monoclinic Sc6Bi2SbS3 (C2/m, No. 12), -1.6% uniaxial strain along [010] by r2SCAN => V/N 21.6 A^3/atom
tetragonal TaNbCo4Al6 (I4/mmm, No. 139), +1% biaxial strain in the (100) plane by r2SCAN => V/N 13.2 A^3/atom